zirconium platinum sulfide (ZrPt3S8) (No. 164)
functional: r2SCAN+D3(BJ)
density: 6.474 g/cm³
mean distance to the nearest neighbour: 2.410 Å
lattice constant a: 7.047 Å
lattice constant c: 5.565 Å
mean distance from the Pt site to its 6 nearest neighbours: 2.400 Å

Ru-Ir compound Ru3Ir (No. 25)
functional: r²SCAN
density: 15.06 g/cm³
mean distance to the nearest neighbour: 2.652 Å
lattice constant a: 2.711 Å
lattice constant b: 4.285 Å
lattice constant c: 4.702 Å
mean distance from the Ir site to its 12 nearest neighbours: 2.685 Å

scandium indium telluride (Sc2InTe) (No. 160)
functional: PBEsol
density: 5.631 g/cm³
mean distance to the nearest neighbour: 2.899 Å
lattice constant a: 3.762 Å
lattice constant c: 23.99 Å
mean distance from the Te site to its 6 nearest neighbours: 2.857 Å

Be2 Cd1 S4 Te2 Zn3 (No. 1)
functional: r²SCAN
density: 4.622 g/cm³
mean distance to the nearest neighbour: 2.277 Å
lattice constant a: 6.747 Å
lattice constant b: 6.780 Å
lattice constant c: 6.784 Å
mean distance from S to its 4 nearest neighbours: 2.328 Å

ScPo (P63/mmc)
functional: r²SCAN
density: 7.448 g/cm³
mean distance to the nearest neighbour: 3.050 Å
lattice constant a: 4.386 Å
lattice constant c: 6.796 Å
mean distance from the Po site to its 6 nearest neighbours: 3.050 Å
experimental value: a = 4.206, c = 6.92 Å (anti-NiAs type, 298 K)

V-Cr compound VCr (No. 221)
functional: r²SCAN
density: 7.049 g/cm³
mean distance to the nearest neighbour: 2.507 Å
mean distance from V to its 8 nearest neighbours: 2.507 Å
mean distance from Cr to its 8 nearest neighbours: 2.507 Å

indium gallium aluminum phosphide (InGa2Al3P6) (No. 156)
functional: r²SCAN
density: 3.388 g/cm³
mean distance to the nearest neighbour: 2.384 Å
lattice constant a: 3.905 Å
lattice constant c: 19.34 Å
mean distance from the P site to its first shell of neighbours: 2.395 Å

RhAg3Zn4 (P4/mmm)
functional: r²SCAN
density: 9.560 g/cm³
mean distance to the nearest neighbour: 2.668 Å
lattice constant a: 3.048 Å
lattice constant c: 12.86 Å
mean distance from the Rh site to its 12 nearest neighbours: 2.733 Å

Ta2AgCl12 (P-1)
functional: r2SCAN+D3(BJ)
density: 3.916 g/cm³
mean distance to the nearest neighbour: 2.361 Å
lattice constant a: 6.239 Å
lattice constant b: 6.552 Å
lattice constant c: 10.73 Å
mean distance from the Cl site to its first shell of neighbours: 2.400 Å

full-Heusler CrFe2Ga
functional: r²SCAN
remark: doubtful
density: 7.956 g/cm³
mean distance to the nearest neighbour: 2.510 Å
lattice constant a: 5.798 Å
mean distance from the Fe site to its 8 nearest neighbours: 2.510 Å
experimental value: a = 5.824 Å (L2_1)

B8 MgTe
functional: r²SCAN
density: 4.804 g/cm³
mean distance to the nearest neighbour: 2.972 Å
lattice constant a: 4.206 Å
lattice constant c: 6.856 Å
shortest distance from Mg to another atom: 2.972 Å
experimental value: MgTe (wurtzite, P63mc): density = 3.85 g/cm³

cesium yttrium sulfide (CsYS2) (No. 166)
functional: r²SCAN
density: 4.068 g/cm³
mean distance to the nearest neighbour: 2.955 Å
lattice constant a: 4.088 Å
lattice constant c: 24.19 Å
mean distance from the Y site to its 6 nearest neighbours: 2.777 Å